rhombohedral AlGaPAs (space group R3m) (+0.5% (11-20) biaxial strain) was studied in HSE06@PBE, where its computed band gap equals 1.89 eV.